Computed values

Task: estimate the DFT-r2SCAN result for Mg4Ti2O3N3 (space group P-3m1).
Answer: bandwidth of hyperbolic dispersion 0.69 eV, chroma C* 8, perceptual lightness L* 49, a* (+ red, − green) 3, b* 8 and lowest of the three principal plasma energies 0.02 eV